DFT results

hcp Ag (P63/mmc) (+1% biaxial strain in the (0001) plane) was studied in PBE (remark: doubtful), where its strain-induced change in total energy equals 1.803 meV/atom.
cubic Mg₄Ag₃Au (Im3̄m, #229) was studied in EAM (force field), where its volume equals 19.5 Å³ per atom.
Within PBE+D3(BJ), trigonal AgSn₃ (P3̄m1, #164) (at the lattice parameters of AgIn₃) is found to have an average DOS within approximately ±0.2 eV of the Fermi level of 0.510 states/eV per atom.
trigonal ordered In₀.₅Al₀.₅N (P3m1, #156) (under biaxial strain of -3.6% in the (101̄0) plane, other dimensions fixed) was studied in PBEsol, where its strain-induced change in total energy equals 44.59 meV/atom and its mean in-plane stress (negative in compression) equals -16.42 GPa.
Within PBEsol, Ga2AlP2Sb (P3m1) is found to have a ΔH_f of -0.29 eV per atom.
Within WC, RbO3F (R3m) is found to have a volume of 19.4 Å³ per atom.
AlBP2 (P3m1) was studied in PBEsol (remark: doubtful: the gap is so narrow that the bands may be inverted), where its electron effective mass m* equals 0.28 mₑ.
Within LDA, HfSiC2 (P3m1) (remark: without LO-TO splitting) is found to have a highest phonon wavenumber at q = 0 (without LO–TO splitting) of 794 cm⁻¹.
trigonal SrGaGeH (P3m1, #156) was studied in HSE06@PBE, where its calculated E_g^dir equals 1.159 eV.
Within GW (G₀W₀@PBE), InB3N4 (P-43m) (+0.75% biaxial strain in the (001) plane) is found to have a calculated band gap E_g of 4.42 eV.
rock-salt TaC (Fm-3m) (+1% biaxial strain in the (001) plane) was studied in PBEsol, where its basal-plane ρλ equals 6.981 10⁻¹⁶ Ω m², its ρλ product along [001] equals 7.023 10⁻¹⁶ Ω m², its strain-induced change in total energy equals 5.968 meV/atom and its mean in-plane stress (negative in compression) equals 8.486 GPa.
Within PBE, tetragonal ordered Sc₀.₅Al₀.₅N (P4̄m2, #115) is found to have an orientationally averaged effective hole mass (harmonic average) of 1.938 mₑ.